Simulation summary

## Ir10 Ni1 Pt1 (space group I4/mmm)
SevenNet-0 (machine-learned potential) results
bulk modulus: 333 GPa